According to a mean-field microkinetic model on rev-vdW-DF2 (worse than guessing on published processes), thermal ALD of CoSi on Co/Si-terminated CoSi(100) using Co(CO)3(NO), SiHCl3 and H2 in sequence (doses: 10 Pa for 2 s then 100 Pa for 10 s then 100 Pa for 10 s, with 5 s purges) (remark: this model missed its lab check; growth from the precursor alone may be false; the model has no sink for the precursor's carbon, so any that stays limits growth; saturation is unsure, as dense layers rebuild the surface; no growth of CoSi, with solid Si3N4 favoured; that may be false, as this functional puts deposition too far uphill; not yet steady) has a net growth per cycle (GPC) of Si at 100 °C of 0.025 atoms/nm².